Within DFT-r2SCAN, an O atom (bonded to 1 In and 2 Ga; 3.30 Å from the defect) at an O vacancy holding one H (charge -1; as H on metal; the missing O was bonded to 1 Ga and 2 Zn; nearest metals Zn at 1.3 Å, Zn at 1.6 Å, Ga at 1.7 Å, In at 3.1 Å and Zn at 3.5 Å) in amorphous InGaZnO4 with a low mass density of 5.24 g cm⁻³ (remark: not checked against measurements; a learned potential made the glass; metals trap two of the electrons, and in HSE06 such forms are almost never as stable as charge +1; without the cell's charged background, about 0.2 eV higher per unit of positive charge; with the core hole its sign may differ) is found to have an initial-state O 1s binding-energy shift (relative to its element's mean in the defect-free film) of -0.18 eV and an initial-state O 1s binding-energy shift (relative to the same atom without the defect) of -0.34 eV.